Relaxed structures from a DFT study of the etch step *RuO + *O → RuO2(g) (the Ru is an adatom, and takes O from the terrace) on Ru(10-10) with 9.8 O per nm² on its terrace

They can include metastable forms and reference structures, such as a clean host or a free molecule. Learned potentials proposed many of the starting structures, and made any amorphous part.

A slab (O10Ru65), relaxed in r2SCAN+rVV10 with the first 32 atoms held:
75
Lattice="10.788 0 0 -5.394 8.5036 0 0 0 22.5" pbc="T T F"
Ru 0 1.063 6
Ru 2.697 1.063 6
Ru 5.394 1.063 6
Ru 8.091 1.063 6
Ru -2.697 5.315 6
Ru 0 5.315 6
Ru 2.697 5.315 6
Ru 5.394 5.315 6
Ru -1.349 3.189 6.779
Ru 1.349 3.189 6.779
Ru 4.046 3.189 6.779
Ru 6.743 3.189 6.779
Ru -4.045 7.441 6.779
Ru -1.348 7.441 6.779
Ru 1.349 7.441 6.779
Ru 4.046 7.441 6.779
Ru 1.349 1.063 8.336
Ru 4.045 1.063 8.336
Ru 6.743 1.063 8.336
Ru 9.44 1.063 8.336
Ru -1.349 5.315 8.336
Ru 1.349 5.315 8.336
Ru 4.046 5.315 8.336
Ru 6.743 5.315 8.336
Ru 0 3.189 9.114
Ru 2.697 3.189 9.114
Ru 5.394 3.189 9.114
Ru 8.091 3.189 9.114
Ru -2.697 7.441 9.114
Ru 0 7.441 9.114
Ru 2.697 7.441 9.114
Ru 5.394 7.441 9.114
Ru 8.091 1.054 10.649
Ru 0.001 1.069 10.655
Ru 2.697 1.064 10.655
Ru 5.399 1.063 10.652
Ru -2.695 5.323 10.7
Ru -0.003 5.31 10.696
Ru 2.676 5.307 10.672
Ru 5.406 5.316 10.688
Ru -1.364 3.138 11.416
Ru 4.056 3.156 11.411
Ru -4.05 7.473 11.418
Ru 1.359 7.491 11.426
Ru 1.341 3.182 11.5
Ru 6.747 3.192 11.456
Ru 4.047 7.448 11.482
Ru -1.339 7.465 11.521
Ru 4.027 5.27 12.873
Ru -1.346 5.268 12.972
Ru 6.754 5.34 12.973
Ru 1.335 5.378 12.974
Ru 1.353 0.988 13.098
Ru 6.777 1.028 13.09
Ru 9.479 1.046 13.104
Ru 4.074 1.1 13.104
Ru 8.11 3.197 13.708
Ru -2.565 7.367 13.848
Ru 5.333 7.353 13.834
Ru 0.04 3.291 13.877
Ru 2.603 3.297 13.91
Ru 5.41 3.33 13.867
Ru 2.796 7.298 13.876
Ru -0.099 7.367 13.863
O 2.702 1.337 14.523
O 5.434 1.439 14.538
O 0.022 0.76 14.571
O 8.109 1.332 14.551
O 6.789 6.289 14.75
O -1.452 4.36 14.76
O 1.33 6.296 14.769
O 1.267 3.506 15.282
Ru 4.18 4.689 15.316
O 4.087 6.61 15.291
O -1.332 7.207 15.288

A slab (O10Ru65), relaxed in r2SCAN+rVV10 with the first 32 atoms held:
75
Lattice="10.788 0 0 -5.394 8.5036 0 0 0 22.5" pbc="T T F"
Ru 0 1.063 6
Ru 2.697 1.063 6
Ru 5.394 1.063 6
Ru 8.091 1.063 6
Ru -2.697 5.315 6
Ru 0 5.315 6
Ru 2.697 5.315 6
Ru 5.394 5.315 6
Ru -1.349 3.189 6.779
Ru 1.349 3.189 6.779
Ru 4.046 3.189 6.779
Ru 6.743 3.189 6.779
Ru -4.045 7.441 6.779
Ru -1.348 7.441 6.779
Ru 1.349 7.441 6.779
Ru 4.046 7.441 6.779
Ru 1.349 1.063 8.336
Ru 4.045 1.063 8.336
Ru 6.743 1.063 8.336
Ru 9.44 1.063 8.336
Ru -1.349 5.315 8.336
Ru 1.349 5.315 8.336
Ru 4.046 5.315 8.336
Ru 6.743 5.315 8.336
Ru 0 3.189 9.114
Ru 2.697 3.189 9.114
Ru 5.394 3.189 9.114
Ru 8.091 3.189 9.114
Ru -2.697 7.441 9.114
Ru 0 7.441 9.114
Ru 2.697 7.441 9.114
Ru 5.394 7.441 9.114
Ru 8.091 1.063 10.65
Ru 0.025 1.06 10.666
Ru 2.694 1.061 10.655
Ru 5.373 1.066 10.665
Ru -2.71 5.314 10.739
Ru 0.001 5.319 10.692
Ru 2.67 5.326 10.666
Ru 5.414 5.319 10.716
Ru -1.355 3.149 11.416
Ru 4.042 3.184 11.401
Ru 6.752 3.166 11.448
Ru -4.043 7.443 11.429
Ru 1.351 7.501 11.426
Ru 1.345 3.18 11.473
Ru -1.355 7.441 11.501
Ru 4.041 7.454 11.471
Ru 4.002 5.287 12.885
Ru 1.322 0.989 13
Ru 4.059 1.118 12.99
Ru -1.303 5.258 12.983
Ru 1.342 5.378 12.978
Ru 6.755 1.078 13.126
Ru 9.453 1.052 13.079
Ru 6.747 5.316 13.14
Ru 5.231 3.215 13.771
Ru 8.248 3.181 13.776
Ru 2.682 3.261 13.837
Ru 2.751 7.345 13.846
Ru -0.086 7.385 13.826
Ru 5.271 7.398 13.826
Ru -2.535 7.478 13.831
Ru 0.07 3.258 13.868
O 0.082 0.83 14.541
O 8.11 1.243 14.565
O 5.316 1.352 14.556
O 6.724 4.026 14.736
O -1.301 4.4 14.791
O 1.318 6.299 14.773
O -3.998 6.574 14.763
O 1.434 3.354 15.24
O 4.005 6.661 15.284
O -1.345 7.334 15.27
Ru 3.979 4.762 15.374

A slab (O10Ru65, net moment 4.2 μB), relaxed in r2SCAN+rVV10 with the first 32 atoms held:
75
Lattice="10.788 0 0 -5.394 8.5036 0 0 0 22.5" pbc="T T F"
Ru 0 1.063 6
Ru 2.697 1.063 6
Ru 5.394 1.063 6
Ru 8.091 1.063 6
Ru -2.697 5.315 6
Ru 0 5.315 6
Ru 2.697 5.315 6
Ru 5.394 5.315 6
Ru -1.349 3.189 6.779
Ru 1.349 3.189 6.779
Ru 4.046 3.189 6.779
Ru 6.743 3.189 6.779
Ru -4.045 7.441 6.779
Ru -1.348 7.441 6.779
Ru 1.349 7.441 6.779
Ru 4.046 7.441 6.779
Ru 1.349 1.063 8.336
Ru 4.045 1.063 8.336
Ru 6.743 1.063 8.336
Ru 9.44 1.063 8.336
Ru -1.349 5.315 8.336
Ru 1.349 5.315 8.336
Ru 4.046 5.315 8.336
Ru 6.743 5.315 8.336
Ru 0 3.189 9.114
Ru 2.697 3.189 9.114
Ru 5.394 3.189 9.114
Ru 8.091 3.189 9.114
Ru -2.697 7.441 9.114
Ru 0 7.441 9.114
Ru 2.697 7.441 9.114
Ru 5.394 7.441 9.114
Ru 0.024 1.055 10.666
Ru 2.699 1.062 10.656
Ru 5.378 1.055 10.668
Ru 8.083 1.064 10.668
Ru -2.707 5.313 10.749
Ru -0.013 5.312 10.664
Ru 2.683 5.329 10.672
Ru 5.417 5.324 10.705
Ru -1.35 3.152 11.426
Ru 4.049 3.18 11.398
Ru -4.048 7.447 11.428
Ru 1.34 7.486 11.446
Ru 1.34 3.153 11.454
Ru 6.736 3.186 11.463
Ru -1.353 7.437 11.501
Ru 4.05 7.47 11.465
Ru 1.374 5.341 12.935
Ru 3.98 5.307 12.939
Ru 1.31 0.974 13.002
Ru 4.078 1.08 12.987
Ru -1.271 5.288 12.974
Ru 9.414 1.037 13.114
Ru 6.731 5.352 13.123
Ru 6.747 1.074 13.156
Ru 2.698 3.196 13.726
Ru 5.252 3.218 13.729
Ru 8.209 3.226 13.761
Ru 2.69 7.362 13.836
Ru -2.525 7.463 13.839
Ru 0.089 3.24 13.859
Ru -0.034 7.32 13.932
Ru 5.219 7.372 13.863
O 0.095 1.208 14.537
O 5.285 1.399 14.564
O 8.107 1.414 14.593
O 6.678 4.062 14.707
O -1.288 4.362 14.764
O -4.033 6.607 14.763
Ru 2.66 5.286 15.141
O 1.585 3.616 15.294
O 1.379 6.936 15.3
O 3.918 6.872 15.347
O -1.38 7.284 15.295

A slab (O10Ru65), relaxed in r2SCAN+rVV10 with the first 32 atoms held:
75
Lattice="10.788 0 0 -5.394 8.5036 0 0 0 22.5" pbc="T T F"
Ru 0 1.063 6
Ru 2.697 1.063 6
Ru 5.394 1.063 6
Ru 8.091 1.063 6
Ru -2.697 5.315 6
Ru 0 5.315 6
Ru 2.697 5.315 6
Ru 5.394 5.315 6
Ru -1.349 3.189 6.779
Ru 1.349 3.189 6.779
Ru 4.046 3.189 6.779
Ru 6.743 3.189 6.779
Ru -4.045 7.441 6.779
Ru -1.348 7.441 6.779
Ru 1.349 7.441 6.779
Ru 4.046 7.441 6.779
Ru 1.349 1.063 8.336
Ru 4.045 1.063 8.336
Ru 6.743 1.063 8.336
Ru 9.44 1.063 8.336
Ru -1.349 5.315 8.336
Ru 1.349 5.315 8.336
Ru 4.046 5.315 8.336
Ru 6.743 5.315 8.336
Ru 0 3.189 9.114
Ru 2.697 3.189 9.114
Ru 5.394 3.189 9.114
Ru 8.091 3.189 9.114
Ru -2.697 7.441 9.114
Ru 0 7.441 9.114
Ru 2.697 7.441 9.114
Ru 5.394 7.441 9.114
Ru 5.391 5.322 10.644
Ru 2.691 1.039 10.698
Ru -0.002 1.054 10.698
Ru 5.389 1.052 10.696
Ru 8.081 1.053 10.702
Ru -2.709 5.333 10.668
Ru 0.009 5.329 10.655
Ru 2.7 5.335 10.667
Ru -1.35 3.181 11.441
Ru 1.342 3.203 11.375
Ru 6.75 3.21 11.4
Ru -1.348 7.413 11.428
Ru 4.037 3.153 11.469
Ru -4.054 7.448 11.507
Ru 1.346 7.459 11.531
Ru 4.044 7.45 11.457
Ru 4.084 5.32 12.855
Ru 4.057 0.99 12.995
Ru 1.337 1.078 12.971
Ru 6.698 1.164 13.047
Ru 1.268 5.257 12.976
Ru 6.78 5.307 13.013
Ru 9.48 1.059 13.071
Ru -1.346 5.412 13.14
Ru 0.001 3.163 13.724
Ru 2.761 3.233 13.749
Ru 8.167 3.225 13.758
Ru 5.248 3.259 13.776
Ru -2.801 7.543 13.883
Ru 0.117 7.497 13.877
Ru 5.437 7.366 13.975
Ru 2.655 6.982 14.132
O 8.063 0.368 14.2
O 0.055 4.953 14.557
O -2.755 5.06 14.565
O 1.471 2.124 14.71
O 4.052 0.104 14.788
O -1.272 2.177 14.815
O 6.614 2.329 14.755
Ru 4.013 4.837 15.28
O -4.032 7.599 15.316
O 4.165 6.739 15.446
O 1.173 7.21 15.383

A slab (O10Ru65, net moment 5.6 μB), relaxed in r2SCAN+rVV10 with the first 32 atoms held:
75
Lattice="10.788 0 0 -5.394 8.5036 0 0 0 22.5" pbc="T T F"
Ru 0 1.063 6
Ru 2.697 1.063 6
Ru 5.394 1.063 6
Ru 8.091 1.063 6
Ru -2.697 5.315 6
Ru 0 5.315 6
Ru 2.697 5.315 6
Ru 5.394 5.315 6
Ru -1.349 3.189 6.779
Ru 1.349 3.189 6.779
Ru 4.046 3.189 6.779
Ru 6.743 3.189 6.779
Ru -4.045 7.441 6.779
Ru -1.348 7.441 6.779
Ru 1.349 7.441 6.779
Ru 4.046 7.441 6.779
Ru 1.349 1.063 8.336
Ru 4.045 1.063 8.336
Ru 6.743 1.063 8.336
Ru 9.44 1.063 8.336
Ru -1.349 5.315 8.336
Ru 1.349 5.315 8.336
Ru 4.046 5.315 8.336
Ru 6.743 5.315 8.336
Ru 0 3.189 9.114
Ru 2.697 3.189 9.114
Ru 5.394 3.189 9.114
Ru 8.091 3.189 9.114
Ru -2.697 7.441 9.114
Ru 0 7.441 9.114
Ru 2.697 7.441 9.114
Ru 5.394 7.441 9.114
Ru 5.392 5.324 10.648
Ru 2.689 1.035 10.7
Ru 5.391 1.049 10.695
Ru 0 1.054 10.7
Ru 8.08 1.055 10.705
Ru -2.71 5.332 10.669
Ru 0.011 5.329 10.657
Ru 2.695 5.337 10.664
Ru -1.35 3.181 11.441
Ru 1.348 3.205 11.384
Ru 6.746 3.212 11.406
Ru -1.346 7.409 11.425
Ru 4.036 3.148 11.46
Ru -4.055 7.443 11.506
Ru 4.043 7.449 11.462
Ru 1.349 7.459 11.53
Ru 4.078 5.306 12.856
Ru 4.058 0.981 12.987
Ru 1.336 1.071 12.972
Ru 6.702 1.163 13.048
Ru 1.27 5.257 12.982
Ru 6.774 5.312 13.023
Ru 9.48 1.064 13.075
Ru -1.344 5.414 13.142
Ru 0.005 3.163 13.723
Ru 2.767 3.215 13.736
Ru 5.243 3.24 13.763
Ru 8.167 3.229 13.757
Ru -2.803 7.534 13.878
Ru 0.127 7.497 13.876
Ru 5.441 7.368 13.995
Ru 2.664 7.002 14.115
O 8.064 0.387 14.212
O 0.057 4.953 14.562
O -2.753 5.061 14.568
O 1.482 2.121 14.711
O 4.051 0.097 14.782
O -1.27 2.185 14.818
O 6.607 2.335 14.757
Ru 4.039 4.952 15.268
O -4.013 7.615 15.322
O 1.177 7.229 15.378
O 4.152 6.902 15.474

A slab (O10Ru65, net moment 6.2 μB), relaxed in r2SCAN+rVV10 with the first 32 atoms held:
75
Lattice="10.788 0 0 -5.394 8.5036 0 0 0 22.5" pbc="T T F"
Ru 0 1.063 6
Ru 2.697 1.063 6
Ru 5.394 1.063 6
Ru 8.091 1.063 6
Ru -2.697 5.315 6
Ru 0 5.315 6
Ru 2.697 5.315 6
Ru 5.394 5.315 6
Ru -1.349 3.189 6.779
Ru 1.349 3.189 6.779
Ru 4.046 3.189 6.779
Ru 6.743 3.189 6.779
Ru -4.045 7.441 6.779
Ru -1.348 7.441 6.779
Ru 1.349 7.441 6.779
Ru 4.046 7.441 6.779
Ru 1.349 1.063 8.336
Ru 4.045 1.063 8.336
Ru 6.743 1.063 8.336
Ru 9.44 1.063 8.336
Ru -1.349 5.315 8.336
Ru 1.349 5.315 8.336
Ru 4.046 5.315 8.336
Ru 6.743 5.315 8.336
Ru 0 3.189 9.114
Ru 2.697 3.189 9.114
Ru 5.394 3.189 9.114
Ru 8.091 3.189 9.114
Ru -2.697 7.441 9.114
Ru 0 7.441 9.114
Ru 2.697 7.441 9.114
Ru 5.394 7.441 9.114
Ru -0.001 1.067 10.656
Ru 2.699 1.064 10.654
Ru 5.396 1.06 10.652
Ru 8.091 1.053 10.65
Ru -2.696 5.326 10.704
Ru -0.001 5.311 10.7
Ru 2.682 5.312 10.677
Ru 5.404 5.326 10.684
Ru -1.365 3.136 11.418
Ru 4.056 3.155 11.413
Ru -4.052 7.475 11.416
Ru 1.356 7.494 11.428
Ru 1.345 3.18 11.495
Ru 6.753 3.202 11.455
Ru 4.045 7.444 11.492
Ru -1.34 7.456 11.522
Ru 4.026 5.259 12.903
Ru -1.344 5.261 12.972
Ru 6.742 5.345 12.985
Ru 1.345 5.371 12.973
Ru 1.344 0.983 13.094
Ru 6.748 1.045 13.099
Ru 4.056 1.073 13.096
Ru 9.459 1.056 13.102
Ru 5.404 3.246 13.725
Ru 8.091 3.211 13.724
Ru 5.313 7.359 13.848
Ru 0.072 3.283 13.873
Ru 2.642 3.273 13.906
Ru -0.099 7.344 13.868
Ru 2.772 7.315 13.872
Ru -2.57 7.352 13.86
O 2.7 1.307 14.527
O 0.015 0.779 14.562
O 8.095 1.345 14.554
O 5.404 1.434 14.558
O -1.442 4.334 14.753
O 1.334 6.279 14.774
O 6.764 6.281 14.769
O 1.305 3.501 15.277
Ru 4.15 4.827 15.344
O 4.042 6.82 15.344
O -1.33 7.182 15.293

A slab (O8Ru64, net moment 3.6 μB), relaxed in r2SCAN+rVV10 with the first 32 atoms held:
72
Lattice="10.788 0 0 -5.394 8.5036 0 0 0 22.5" pbc="T T F"
Ru 0 1.063 6
Ru 2.697 1.063 6
Ru 5.394 1.063 6
Ru 8.091 1.063 6
Ru -2.697 5.315 6
Ru 0 5.315 6
Ru 2.697 5.315 6
Ru 5.394 5.315 6
Ru -1.349 3.189 6.779
Ru 1.349 3.189 6.779
Ru 4.046 3.189 6.779
Ru 6.743 3.189 6.779
Ru -4.045 7.441 6.779
Ru -1.348 7.441 6.779
Ru 1.349 7.441 6.779
Ru 4.046 7.441 6.779
Ru 1.349 1.063 8.336
Ru 4.045 1.063 8.336
Ru 6.743 1.063 8.336
Ru 9.44 1.063 8.336
Ru -1.349 5.315 8.336
Ru 1.349 5.315 8.336
Ru 4.046 5.315 8.336
Ru 6.743 5.315 8.336
Ru 0 3.189 9.114
Ru 2.697 3.189 9.114
Ru 5.394 3.189 9.114
Ru 8.091 3.189 9.114
Ru -2.697 7.441 9.114
Ru 0 7.441 9.114
Ru 2.697 7.441 9.114
Ru 5.394 7.441 9.114
Ru 0.003 1.074 10.658
Ru 2.695 1.059 10.659
Ru 5.393 1.056 10.651
Ru 8.094 1.058 10.653
Ru -2.698 5.316 10.691
Ru -0.001 5.318 10.703
Ru 2.697 5.309 10.697
Ru 5.393 5.315 10.684
Ru -1.366 3.141 11.429
Ru 4.054 3.158 11.409
Ru 6.749 3.184 11.443
Ru -4.056 7.466 11.415
Ru 1.366 7.496 11.444
Ru 1.356 3.187 11.51
Ru 4.039 7.442 11.453
Ru -1.356 7.454 11.52
Ru -1.37 5.275 12.983
Ru 4.034 5.272 12.986
Ru 6.749 5.342 12.975
Ru 1.357 5.376 12.988
Ru 1.353 0.996 13.107
Ru 9.48 1.046 13.099
Ru 4.05 1.095 13.091
Ru 6.73 1.076 13.089
Ru 8.107 3.205 13.722
Ru 5.414 3.282 13.665
Ru 5.369 7.342 13.661
Ru 2.708 7.386 13.766
Ru 2.62 3.248 13.851
Ru 0.063 3.33 13.881
Ru -2.621 7.34 13.861
Ru -0.085 7.331 13.894
O 2.711 1.294 14.538
O 8.097 1.282 14.54
O 5.399 1.502 14.543
O 0.003 0.593 14.57
O -1.441 4.338 14.769
O 1.422 6.31 14.772
O 1.346 3.479 15.244
O -1.422 7.214 15.267

A slab (O8Ru64, net moment 0.3 μB), relaxed in r2SCAN+rVV10 with the first 32 atoms held:
72
Lattice="10.788 0 0 -5.394 8.5036 0 0 0 22.5" pbc="T T F"
Ru 0 1.063 6
Ru 2.697 1.063 6
Ru 5.394 1.063 6
Ru 8.091 1.063 6
Ru -2.697 5.315 6
Ru 0 5.315 6
Ru 2.697 5.315 6
Ru 5.394 5.315 6
Ru -1.349 3.189 6.779
Ru 1.349 3.189 6.779
Ru 4.046 3.189 6.779
Ru 6.743 3.189 6.779
Ru -4.045 7.441 6.779
Ru -1.348 7.441 6.779
Ru 1.349 7.441 6.779
Ru 4.046 7.441 6.779
Ru 1.349 1.063 8.336
Ru 4.045 1.063 8.336
Ru 6.743 1.063 8.336
Ru 9.44 1.063 8.336
Ru -1.349 5.315 8.336
Ru 1.349 5.315 8.336
Ru 4.046 5.315 8.336
Ru 6.743 5.315 8.336
Ru 0 3.189 9.114
Ru 2.697 3.189 9.114
Ru 5.394 3.189 9.114
Ru 8.091 3.189 9.114
Ru -2.697 7.441 9.114
Ru 0 7.441 9.114
Ru 2.697 7.441 9.114
Ru 5.394 7.441 9.114
Ru 0.003 1.074 10.657
Ru 2.695 1.059 10.658
Ru 5.393 1.056 10.65
Ru 8.094 1.058 10.653
Ru -2.698 5.315 10.691
Ru -0.001 5.318 10.702
Ru 2.697 5.309 10.696
Ru 5.393 5.315 10.684
Ru -1.365 3.141 11.429
Ru 4.054 3.157 11.409
Ru 6.749 3.184 11.443
Ru -4.056 7.467 11.414
Ru 1.365 7.496 11.443
Ru 1.356 3.187 11.509
Ru 4.039 7.442 11.452
Ru -1.355 7.455 11.52
Ru -1.371 5.276 12.982
Ru 4.034 5.272 12.985
Ru 6.749 5.342 12.974
Ru 1.356 5.377 12.987
Ru 1.353 0.996 13.108
Ru 9.481 1.046 13.099
Ru 4.052 1.095 13.092
Ru 6.731 1.077 13.089
Ru 8.109 3.204 13.722
Ru 5.414 3.283 13.665
Ru 5.369 7.342 13.661
Ru 2.619 3.249 13.85
Ru 2.71 7.386 13.766
Ru 0.061 3.331 13.88
Ru -2.621 7.34 13.86
Ru -0.087 7.331 13.892
O 2.711 1.297 14.538
O 8.097 1.281 14.54
O 5.399 1.504 14.543
O 0.003 0.591 14.571
O -1.442 4.34 14.769
O 1.42 6.314 14.771
O 1.344 3.481 15.242
O -1.423 7.214 15.267

A slab (O8Ru64, net moment 4.2 μB), relaxed in r2SCAN+rVV10 with the first 32 atoms held:
72
Lattice="10.788 0 0 -5.394 8.5036 0 0 0 22.5" pbc="T T F"
Ru 0 1.063 6
Ru 2.697 1.063 6
Ru 5.394 1.063 6
Ru 8.091 1.063 6
Ru -2.697 5.315 6
Ru 0 5.315 6
Ru 2.697 5.315 6
Ru 5.394 5.315 6
Ru -1.349 3.189 6.779
Ru 1.349 3.189 6.779
Ru 4.046 3.189 6.779
Ru 6.743 3.189 6.779
Ru -4.045 7.441 6.779
Ru -1.348 7.441 6.779
Ru 1.349 7.441 6.779
Ru 4.046 7.441 6.779
Ru 1.349 1.063 8.336
Ru 4.045 1.063 8.336
Ru 6.743 1.063 8.336
Ru 9.44 1.063 8.336
Ru -1.349 5.315 8.336
Ru 1.349 5.315 8.336
Ru 4.046 5.315 8.336
Ru 6.743 5.315 8.336
Ru 0 3.189 9.114
Ru 2.697 3.189 9.114
Ru 5.394 3.189 9.114
Ru 8.091 3.189 9.114
Ru -2.697 7.441 9.114
Ru 0 7.441 9.114
Ru 2.697 7.441 9.114
Ru 5.394 7.441 9.114
Ru -0.012 1.063 10.694
Ru 2.708 1.063 10.693
Ru 5.382 1.062 10.705
Ru 8.103 1.062 10.705
Ru -2.684 5.315 10.695
Ru -0.016 5.304 10.701
Ru 2.713 5.304 10.702
Ru 5.381 5.315 10.695
Ru 1.349 3.206 11.415
Ru 6.742 3.227 11.446
Ru -4.046 7.484 11.446
Ru -1.347 3.144 11.482
Ru 4.044 3.144 11.482
Ru -1.346 7.394 11.462
Ru 4.043 7.394 11.462
Ru 1.348 7.462 11.474
Ru 4.038 1.023 12.998
Ru 9.447 1.023 12.997
Ru 1.349 1.117 12.974
Ru 6.743 1.109 12.983
Ru -1.349 5.271 12.982
Ru 4.047 5.271 12.982
Ru 1.349 5.36 13.004
Ru 6.743 5.372 12.988
Ru 0.11 3.215 13.813
Ru 2.588 3.215 13.813
Ru 5.513 3.211 13.76
Ru 7.972 3.211 13.76
Ru -2.807 7.466 13.763
Ru 0.091 7.461 13.774
Ru 2.606 7.461 13.774
Ru 5.506 7.466 13.764
O -1.431 4.215 14.725
O 4.128 4.215 14.725
O -1.325 8.447 14.722
O 4.023 8.445 14.722
O 1.349 1.887 14.792
O 6.743 1.974 14.794
O 1.348 4.499 14.774
O 6.743 6.246 14.802

A slab (O8Ru64), relaxed in r2SCAN+rVV10 with the first 32 atoms held:
72
Lattice="10.788 0 0 -5.394 8.5036 0 0 0 22.5" pbc="T T F"
Ru 0 1.063 6
Ru 2.697 1.063 6
Ru 5.394 1.063 6
Ru 8.091 1.063 6
Ru -2.697 5.315 6
Ru 0 5.315 6
Ru 2.697 5.315 6
Ru 5.394 5.315 6
Ru -1.349 3.189 6.779
Ru 1.349 3.189 6.779
Ru 4.046 3.189 6.779
Ru 6.743 3.189 6.779
Ru -4.045 7.441 6.779
Ru -1.348 7.441 6.779
Ru 1.349 7.441 6.779
Ru 4.046 7.441 6.779
Ru 1.349 1.063 8.336
Ru 4.045 1.063 8.336
Ru 6.743 1.063 8.336
Ru 9.44 1.063 8.336
Ru -1.349 5.315 8.336
Ru 1.349 5.315 8.336
Ru 4.046 5.315 8.336
Ru 6.743 5.315 8.336
Ru 0 3.189 9.114
Ru 2.697 3.189 9.114
Ru 5.394 3.189 9.114
Ru 8.091 3.189 9.114
Ru -2.697 7.441 9.114
Ru 0 7.441 9.114
Ru 2.697 7.441 9.114
Ru 5.394 7.441 9.114
Ru -0.011 1.062 10.693
Ru 2.708 1.062 10.693
Ru 5.382 1.062 10.703
Ru 8.103 1.062 10.703
Ru -2.684 5.315 10.694
Ru -0.017 5.304 10.7
Ru 2.713 5.304 10.7
Ru 5.38 5.315 10.693
Ru 1.348 3.206 11.414
Ru 6.742 3.228 11.446
Ru -4.046 7.485 11.445
Ru -1.347 3.144 11.482
Ru 4.044 3.144 11.482
Ru -1.346 7.393 11.462
Ru 4.043 7.394 11.461
Ru 1.348 7.462 11.473
Ru 4.038 1.023 12.997
Ru 9.447 1.023 12.996
Ru 1.348 1.116 12.974
Ru 6.743 1.108 12.982
Ru -1.349 5.271 12.982
Ru 4.047 5.271 12.982
Ru 1.349 5.36 13.004
Ru 6.742 5.371 12.987
Ru 0.11 3.214 13.812
Ru 2.588 3.214 13.812
Ru 5.513 3.211 13.76
Ru 7.972 3.211 13.76
Ru -2.807 7.466 13.761
Ru 0.09 7.461 13.773
Ru 2.606 7.462 13.773
Ru 5.505 7.465 13.763
O -1.43 4.215 14.724
O 4.128 4.215 14.725
O -1.325 8.447 14.722
O 4.023 8.444 14.721
O 1.349 1.887 14.792
O 6.743 1.974 14.794
O 1.349 4.498 14.774
O 6.743 6.247 14.801

A slab (O8Ru64, net moment 4.2 μB), relaxed in r2SCAN+rVV10 with the first 32 atoms held:
72
Lattice="10.788 0 0 -5.394 8.5036 0 0 0 22.5" pbc="T T F"
Ru 0 1.063 6
Ru 2.697 1.063 6
Ru 5.394 1.063 6
Ru 8.091 1.063 6
Ru -2.697 5.315 6
Ru 0 5.315 6
Ru 2.697 5.315 6
Ru 5.394 5.315 6
Ru -1.349 3.189 6.779
Ru 1.349 3.189 6.779
Ru 4.046 3.189 6.779
Ru 6.743 3.189 6.779
Ru -4.045 7.441 6.779
Ru -1.348 7.441 6.779
Ru 1.349 7.441 6.779
Ru 4.046 7.441 6.779
Ru 1.349 1.063 8.336
Ru 4.045 1.063 8.336
Ru 6.743 1.063 8.336
Ru 9.44 1.063 8.336
Ru -1.349 5.315 8.336
Ru 1.349 5.315 8.336
Ru 4.046 5.315 8.336
Ru 6.743 5.315 8.336
Ru 0 3.189 9.114
Ru 2.697 3.189 9.114
Ru 5.394 3.189 9.114
Ru 8.091 3.189 9.114
Ru -2.697 7.441 9.114
Ru 0 7.441 9.114
Ru 2.697 7.441 9.114
Ru 5.394 7.441 9.114
Ru 0.01 1.056 10.705
Ru 2.685 1.061 10.697
Ru 5.406 1.07 10.697
Ru 8.087 1.068 10.712
Ru -2.683 5.32 10.668
Ru 0.011 5.326 10.709
Ru 2.676 5.314 10.675
Ru 5.402 5.313 10.668
Ru 4.033 3.224 11.438
Ru 6.754 3.207 11.44
Ru -4.028 7.386 11.437
Ru -1.347 7.47 11.432
Ru 4.042 7.452 11.431
Ru 1.345 3.149 11.469
Ru -1.349 3.23 11.457
Ru 1.358 7.428 11.496
Ru 1.339 0.988 12.979
Ru 9.449 1.034 13.006
Ru 4.05 1.071 12.998
Ru 6.737 1.092 12.989
Ru 1.376 5.288 12.961
Ru 4.076 5.349 13.018
Ru -1.39 5.353 13.011
Ru 6.705 5.255 13.061
Ru 2.741 3.197 13.747
Ru 5.337 7.435 13.732
Ru -0.07 3.223 13.755
Ru 5.233 3.171 13.777
Ru 8.233 3.188 13.774
Ru -2.587 7.478 13.752
Ru -0.084 7.419 13.854
Ru 2.709 7.469 13.877
O 5.385 5.524 14.556
O 6.737 2.2 14.662
O 1.337 4.227 14.723
O -4.047 8.466 14.735
O -1.258 1.985 14.775
O 3.928 1.977 14.79
O -1.426 6.231 14.819
O 1.4 7.412 15.134

A slab (O8Ru64, net moment 0.3 μB), relaxed in r2SCAN+rVV10 with the first 32 atoms held:
72
Lattice="10.788 0 0 -5.394 8.5036 0 0 0 22.5" pbc="T T F"
Ru 0 1.063 6
Ru 2.697 1.063 6
Ru 5.394 1.063 6
Ru 8.091 1.063 6
Ru -2.697 5.315 6
Ru 0 5.315 6
Ru 2.697 5.315 6
Ru 5.394 5.315 6
Ru -1.349 3.189 6.779
Ru 1.349 3.189 6.779
Ru 4.046 3.189 6.779
Ru 6.743 3.189 6.779
Ru -4.045 7.441 6.779
Ru -1.348 7.441 6.779
Ru 1.349 7.441 6.779
Ru 4.046 7.441 6.779
Ru 1.349 1.063 8.336
Ru 4.045 1.063 8.336
Ru 6.743 1.063 8.336
Ru 9.44 1.063 8.336
Ru -1.349 5.315 8.336
Ru 1.349 5.315 8.336
Ru 4.046 5.315 8.336
Ru 6.743 5.315 8.336
Ru 0 3.189 9.114
Ru 2.697 3.189 9.114
Ru 5.394 3.189 9.114
Ru 8.091 3.189 9.114
Ru -2.697 7.441 9.114
Ru 0 7.441 9.114
Ru 2.697 7.441 9.114
Ru 5.394 7.441 9.114
Ru 0.01 1.057 10.704
Ru 2.686 1.061 10.696
Ru 5.406 1.069 10.696
Ru 8.087 1.068 10.711
Ru -2.684 5.321 10.668
Ru 0.011 5.325 10.708
Ru 2.676 5.314 10.674
Ru 5.402 5.313 10.667
Ru 4.032 3.224 11.437
Ru 6.754 3.207 11.439
Ru -4.028 7.385 11.437
Ru -1.347 7.47 11.432
Ru 4.042 7.451 11.431
Ru 1.345 3.149 11.469
Ru -1.349 3.23 11.456
Ru 1.358 7.428 11.496
Ru 1.339 0.988 12.979
Ru 9.449 1.034 13.005
Ru 4.05 1.072 12.996
Ru 6.737 1.091 12.988
Ru 1.375 5.287 12.961
Ru 4.076 5.349 13.016
Ru -1.39 5.353 13.011
Ru 6.704 5.254 13.061
Ru 2.742 3.199 13.746
Ru 5.338 7.435 13.731
Ru -0.071 3.222 13.755
Ru 5.233 3.17 13.776
Ru 8.232 3.188 13.774
Ru -2.588 7.478 13.75
Ru -0.086 7.42 13.854
Ru 2.711 7.469 13.876
O 5.384 5.525 14.556
O 6.737 2.201 14.662
O 1.336 4.226 14.723
O -4.047 8.468 14.735
O -1.259 1.985 14.776
O 3.927 1.977 14.79
O -1.426 6.231 14.818
O 1.398 7.412 15.131
